Simulation summary

La₂O₂(O₂) in C2/m; r2SCAN, quasi-harmonic to first order; thermal expansion along c at 300 K by r2SCAN 16.0 10⁻⁶/K